Zr₃Hg intermetallic (Pm3̄n) by r2SCAN -> resistivity temperature coefficient α at 300 K 0.36 % per K, electrical resistivity at 77 K 4.7 micro-ohm cm, electrical resistivity ρ at 300 K of a 8 nm wire oriented along the most favourable of the three axes 49 micro-ohm cm, current-weighted carrier mean free path ℓ (300 K) 7.1 nm, Drude relaxation time at 300 K 14 fs, electronic thermal conductivity LσT at 300 K (Wiedemann–Franz) 26 W m-1 K-1
Mg2Ge2As3P (C2) by r2SCAN (remark: signs depend on the cell's orientation) -> SHG coefficient d16 -84.6 pm/V, SHG coefficient d23 81.3 pm/V, SHG coefficient d14 64.2 pm/V, SHG coefficient d22 4.13 pm/V
ScFe₄Al₈ intermetallic (I4/mmm) by PBEsol -> electron-phonon mass enhancement parameter λ of minority-spin carriers 0.32, spin-resolved λtr for the minority channel 0.29
strontium nickel copper silicide Sr₂Ni₃CuSi₂ (P3m1) by r2SCAN -> Tc (μ* = 0.10) 0.00 K, Tc (μ* = 0.16) 0.00 K